DFT results

- I41md NbAs(001) on P42/mnm MgF2(100): r2SCAN+rVV10 with HSE06 band edges (remark: this method failed a lab check: a barrier's change between two metals on one substrate) electron barrier 2.55 eV